Simulation summary

With r2SCAN+rVV10, we obtain for a parallel bilayer of BN with its upper layer shifted 1/6 of the cell's long diagonal from Ab Ab stacking (at -1% biaxial strain, sites lettered from the bottom, anions in capitals, Ab Bc is at 1/3) (remark: not checked against measurements) an energy relative to Ab Bc stacking of 14.93 meV per unit cell, an interlayer spacing between the facing atomic planes of 3.430 Å and an electrostatic potential step (vacuum above minus below) of 26.0 mV.
With harmonic transition-state theory on RPBE//rev-vdW-DF2, we obtain for the reaction RuO4* → RuO3* + O* on Ru(0001) precovered with 5.9 NH per nm² (1.02 nm² cell) (remark: may be too fast, as any rise to the separated fragments isn't counted) a log10 of the reaction probability per collision from the gas (300 °C, if the layer doesn't block it) of 0.0.
With rev-vdW-DF2//r2SCAN+rVV10, we obtain for Ti(NMe2)4 adsorbed on bare Si(100), with buckled dimers (p(2×2)) (adsorbed as the whole molecule, 0.85 per square nanometre) (remark: the same calculation in r2SCAN+rVV10 missed its lab check; partly dissociated, with a bond stretched by over 18%) an adsorption energy (negative if bound) of -3.18 eV.
With transition-state theory on rev-vdW-DF2//r2SCAN+rVV10, we obtain for the reaction SiMe2(NMe2)2 → SiMe2(NMe2)* + NMe2* (SiMe2(NMe2)2 = bis(dimethylamino)dimethylsilane) on bare Pt(111) (1.07 nm² cell, gas at 10 Pa) (remark: this method missed its lab check on sticking probabilities; its electronic state is in doubt; with estimated vibrations) a log10 of the rate constant of the reaction from the adsorbed state in s⁻¹ (250 °C) of 3.4.
With PBE0-D3(BJ)//ωB97X-D3(BJ), we obtain for electron-impact ion-pair formation from gas-phase Ru(CO)(PF3) yielding Ru(CO)⁺ and PF3⁻ (remark: not checked against measurements; a ground state's spin is unsure) a thermochemical threshold energy at 0 K of 9.47 eV.
With PBEsol + Boltzmann transport, we obtain for flat, uncovered fcc-Rh(111) surface without adsorbates (smallest surface unit cell) (remark: the same calculation in r2SCAN missed its lab check) a diffuseness 1 - p of electron scattering (share of drift momentum lost, 0 if specular) of 0.630, an added resistivity times thickness per surface of a thick film of 3.29 μΩ cm nm, a diffuseness 1 - p of electron scattering (share of drift momentum lost, 0 if specular) (before relaxation) of 0.629 and an added resistivity times thickness per surface of a thick film (if it were fully diffuse) of 5.22 μΩ cm nm.
Calculations on a single silver adatom on the bare NiSi(010) surface indexed in the Pnma setting with b as the smallest lattice parameter with rev-vdW-DF2 (remark: the same calculation in r2SCAN+rVV10 missed its lab check on metal adatoms; the thin slab distorts; the surface is metastable, as it has a lower form) yield an adsorption energy from the free atom (negative if bound) of -2.784 eV.
Calculations on a Si monovacancy near the interface between SiO2 and Si(110) (1.0 Å from interface 1 into the Si, bonds to 1 O and 3 Si) with r2SCAN (remark: one site in one model; includes a wider rearrangement of the stack; the same calculation in HSE06 missed its lab check) yield an effective correlation energy U (charge 0) of 0.81 eV and an effective correlation energy U (charge -1) of 0.40 eV.
With HSE06-D3//r2SCAN+rVV10, we obtain for HfCl4 on hydroxylated α-quartz SiO2(0001) with 9.7 geminal (Q2) silanols per nm² (adsorbed as the whole molecule, 0.70 per square nanometre) (remark: the same calculation in r2SCAN+rVV10 missed its lab check) an adsorption energy (negative if bound) of -1.16 eV.
Calculations on the gas-phase reaction MoCl5 + Si(OOH)(OSiH3)3 → Mo(OOSi(OSiH3)3)Cl4 + HCl (second reactant: a molecular model of a hydroperoxide; surface modeled: silica) with transition-state theory with Eckart tunneling on r2SCAN-D4//ωB97X-D3(BJ) (remark: not checked against measurements; another of the model's groups binds in the highest saddle, which may lie too low) yield a log10 of the rate constant in cm³ molecule⁻¹ s⁻¹ (100 °C, high-pressure limit) of -16.9, a log10 of the rate constant in cm³ molecule⁻¹ s⁻¹ (200 °C, high-pressure limit) of -17.0, a log10 of the rate constant in cm³ molecule⁻¹ s⁻¹ (300 °C, high-pressure limit) of -17.0 and a log10 of the rate constant in cm³ molecule⁻¹ s⁻¹ (400 °C, high-pressure limit) of -17.0.
With r2SCAN+rVV10, we obtain for Ga-doped wurtzite AlN with Ga on 83.3% of cation sites (no applied stress, one SQS realization with cell contents Ga40Al8N48) (remark: this method missed its lab check) an optical permittivity perpendicular to c of 5.15 and an optical permittivity along c of 5.31.
Calculations on the gas-phase dissociative electron attachment e⁻ + TeH(NEtMe) → TeH⁻ + NEtMe with B2GP-PLYP-D3(BJ)//ωB97X-D3(BJ) (remark: not checked against measurements) yield a thermochemical threshold energy at 0 K of -0.29 eV.
Calculations on a free-standing [001] nanowire (d = 0.77 nm) of tetragonal tungsten disilicide (#139) (modeled as a periodic W9Si18 cell of 27 atoms) with r2SCAN (remark: magnetic here, unlike the bulk, perhaps spuriously; not relaxed again in its lowest spin state; another spin state competes) yield a largest atomic magnetic moment of 0.03 μB, a lowest atomic magnetic moment (negative if opposed to the largest) of -0.02 μB and a net sum of the atomic magnetic moments (per 27-atom cell) of 0.30 μB.
With r2SCAN+rVV10, we obtain for the reaction Si-C + H2O → Si-OH + H-C of one molecule with one Si-C bond in carbon-bridged OSG (SiCOH) with bridging CH2:O = 1:3 (model Si32C16O48H32) (one typical bond, r = 1.86 Å, θ(Si–C–X) = 106°/109°/117°, nearest neighbors of attacked Si: 3 O and 1 C, of leaving C: 2 H and 2 Si) (remark: the glass is a bond-switching model) a zero-point correction to the energy of the molecule beside the bond before it reacts (relative to the free gas and the empty glass) of 0.09 eV, a zero-point correction to the transition-state energy (relative to the free gas and the empty glass) of -0.03 eV and a zero-point correction to the reaction energy (from the free gas and the empty glass) of 0.12 eV.
With r2SCAN, we obtain for an O atom (bonded to 1 In and 3 Zn at 1.89 to 2.15 Å) in In-Ga-Zn oxide (amorphous, 3:1:2 metal atomic ratio) (defect-free, melt-quenched sample 1) (remark: such values missed their lab check; a learned potential made the glass) a quadrupole coupling C_Q of ¹⁷O of 0.46 MHz and a field-gradient asymmetry η of 0.79.
With PBEsol on r2SCAN+rVV10 geometries, we obtain for the Gd_Hf defect at the head-to-tail 90° (011) domain wall in Pca21 HfO2 (twin with axes permuted to (a,c,b), O remaining in its tetrahedral cation cage as the wall advances, one defect of charge -1 per 74 Å² of wall, located at (0, 0, 0) in the nonpolar parent cell) (remark: not checked against measurements; the periodic cell distorts the wall's potential step; the wall slides freely from some places; uncorrected for its images' field, which can attract the wall) a highest overall climb for the wall to pass the defect (easier direction) of 0.262 eV and a highest overall climb for the wall to pass the defect (harder direction) of 0.299 eV.
Calculations on HfF4 adsorbed on bare Cu2O(111) (coverage 0.81 per nm², intact) with RPBE-D3//r2SCAN+rVV10 (remark: not checked against measurements; distant slab atoms move, so it may depend on the cell's size; the surface is metastable, as it has a lower form) yield an adsorption energy (negative if bound) of -1.61 eV.
With r2SCAN ΔSCF, we obtain for an O atom (neighbours Zn at 1.95 Å (which has 4 O), Zn at 2.01 Å (4 O), Zn at 2.01 Å (3 O), In at 2.08 Å (5 O); 2.77 Å from the defect) at an O vacancy (charge 0; the missing O was bonded to 1 In and 3 Zn; nearest metals Zn at 1.6 Å, Zn at 1.8 Å, In at 1.9 Å, Zn at 3.1 Å and Zn at 3.2 Å) in amorphous oxide of In and Zn in the atomic ratio 1:3 (remark: not checked against measurements; a learned potential made the glass; it may ionize in a larger cell) a core-level O 1s binding-energy shift (relative to its element's mean in the defect-free film) of 0.04 eV.
With one-shot HSE06 on r2SCAN+rVV10 orbitals and geometries, we obtain for a substrate-free HfO2 film 6 cation layers thick, cut parallel to the (101) plane of the tetragonal P42/nmc crystal (indexed on a 3.6 × 3.6 × 5.2 Å cell, bare, doped with 1 La for Hf and 1 F for O per 45 Å² cell, dopants in the middle layers) (remark: not checked against measurements; the doped film is only metastable) a solution energy (taking up hexagonal La2O3 and HF and giving off monoclinic HfO2 and H2O) of -0.679 eV per La.
Calculations on bulk SiGe (F-43m) in which Al substitutes for 6.25% of the Si (N_Al = 1.5×10²¹ cm⁻³) (ordered alloy supercell, periodic charge-neutral doping, pristine r2SCAN lattice constants, SOC not included) with LAK on r2SCAN geometries (remark: not checked against measurements) yield an energy of the conduction valley at L relative to the band edge (undoped host) of 0.450 eV and a change on doping in the energy of the conduction valley at L relative to the band edge of 0.061 eV.
With optB88-vdW//rev-vdW-DF2, we obtain for CH3NCH* → CH3N* + CH* on the Si-terminated (10-11) surface of hexagonal MoSi2 (remark: the same calculation in rev-vdW-DF2 missed its lab check; the barrier may be too low, as DFT didn't follow the whole path) an activation barrier from the adsorbed reactant of 1.08 eV.
Calculations on Ir(acac)(CO)2 adsorbed on Al/Ir-terminated IrAl(110) (acac: acetylacetonate) with rev-vdW-DF2 (remark: this method missed its lab check on binding energies) yield a harmonic free energy of adsorption at 10 Pa (200 °C) of -1.23 eV, a harmonic free energy of adsorption at 10 Pa (300 °C) of -0.93 eV and a harmonic free energy of adsorption at 10 Pa (400 °C) of -0.63 eV.
With RPBE, we obtain for the Zr vacancy on the Al/Zr-terminated (111) surface of L1_2 Zr3Al (without surface reconstruction) (remark: not checked against measurements) an effective formation energy (against the bulk, stoichiometric crystal at 300 °C) of 0.81 eV.
With LAK on r2SCAN geometries, we obtain for an O atom (bonded to 3 In; 2.62 Å from the defect) at an O vacancy holding one H (charge +1; as H on metal; the missing O was bonded to 4 In; nearest metals In at 2.1 Å, In at 2.2 Å, In at 2.3 Å, In at 2.6 Å and In at 3.5 Å) in In-Ga-Zn oxide (amorphous, 10:1:1 metal atomic ratio) (remark: such values missed their lab check; a learned potential made the glass) a quadrupole coupling C_Q of ¹⁷O of 4.62 MHz.